First-principles data

non-crystalline In–Ga–Zn oxide with [In]:[Ga]:[Zn] = 5:1:3, O atom (bonded to 2 In and 2 Zn; 2.66 Å from the defect) at an O vacancy holding one H (charge +1; as H on metal; the missing O was bonded to 2 In and 1 Zn; nearest metals In at 2.1 Å, In at 2.1 Å, Zn at 2.2 Å, In at 3.2 Å and Zn at 3.2 Å); LAK on r2SCAN geometries (remark: such values missed their lab check; a learned potential made the glass); quadrupole coupling C_Q of ¹⁷O: 3.23 MHz
ionization equilibrium H2S ⇌ H⁺ + HS⁻ (aqueous), ligand, in any protonation state: sulfide; PBE0-D3(BJ)/SMD//B3LYP-D4 with no outer waters and a literature proton hydration energy (remark: the same calculation in ωB97M-V/SMD missed its lab check; the method's mean absolute error on like measurements is 3.8 log units); pKa at 25 °C: 15.1
TiO2:Nd,Ta (rutile, 1 Nd_Ti + 1 Ta_Ti in 8 f.u.), lowest arrangement found, stress-free, space group P1; r2SCAN+rVV10 (remark: not checked against measurements; functionals give different forms of the rutile cell); mean bond length of Ti: 1.928 Å; shortest bond of Ti: 1.799 Å; effective coordination number of Ti: 5.1; largest displacement of Ti from its ideal site: 0.36 Å; mean bond length of Nd: 2.292 Å; shortest bond of Nd: 2.232 Å
one Ni atom on suspended single-layer 1T-ZrS2 with a closest-spaced pair of V_S, one per face; HSE06+rVV10 on r2SCAN+rVV10 geometries (remark: not checked against measurements; the empty opening is metastable); barrier to pass through the sheet from where it lands: 1.52 eV